DFT results

Compound	Space group	Case	Functional	Remark	Result
AsGa₂In₂N₃(010) surface	Cm	8.5 Å slab	PBEsol	-	electron affinity 4.6 eV
Ge₃Se₃SnTe	R3m	-	SCAN	-	m_e* 0.33 m0
PuRh₉Ta₂	P-3m1	-	PBEsol	-	magnetization M 0.3 μ_B/atom
Li₂Na₂PbSb₂	-	thin (10-11)-oriented layer, with a thickness of about 8 Å, orientation given in the ordered crystal's own axes	TM	-	electron affinity 3.3 eV
BaTa2As2O11	R-3m	-	PBEsol	-	B_0 80 GPa
Ge₂S₃Sb	P-1	-	rVV10	-	DOS near E_F (about ±0.4 eV) 0.210 states/eV per atom
Al₃N₂P	Cm	germanium atom occupying an aluminum lattice site (GeAl) (site 5 of 6), 1/36 substitution	r²SCAN+D3(BJ)-ATM+SOC	doubtful	substitution energy E_sub 3.1 eV
Cr₃Ga₂Mn	Amm2	-	vdW-DF-cx	-	DOS near E_F (about ±0.4 eV) 0.763 states/eV per atom